Simulation summary

OH-terminated amorphous SiO2 (4.1 OH nm⁻²), band of the bend of CH bonded to two C and Hf (mixed with the C-C stretch of CH bonded to two C and Hf; the 4th highest in wavenumber of 6 such; 2 modes per cell) at the reacting site before the step O-H* + (O)2Hf(C5H5)(NMe2)* → (O)3Hf(C5H5)* + HNMe2 (earlier: HfCp(NMe2)3 binds at O-H and loses NMe2 as HNMe2, then the grafted group loses NMe2 as HNMe2 to another O-H), 1.5 nm² cell by rev-vdW-DF2 (remark: not checked against measurements; one small patch, and a learned potential made the glass) → IR intensity per cell with the field normal to the surface 21 km/mol